Calculated properties

compound  system  method  remark  result
Ti on a Si site at the Si-terminated NiSi2(111)/O-terminated α-quartz SiO2(0001) coincidence interface  solute on an Si site 1.4 Å from the interface, one per 0.88 nm², 7:4 cell match, 19.1° rotation, SiO2 strain 2.4% and 2.4%  DFT-r2SCAN  not checked against measurements; an idealized interface, with no sites tried inside the SiO2; the partner has distorted  segregation energy relative to a substitutional site in bulk NiSi2 (negative = favorable segregation) 0.31 eV
B substituting for Si at the Σ3 (111)[1-10] symmetric tilt boundary in fluorite NiSi2  1 solute atom per 0.88 nm²  DFT-r2SCAN  not checked against measurements  energy change on moving the solute from a substitutional site in bulk NiSi2 to the most stable segregation site 0.04 eV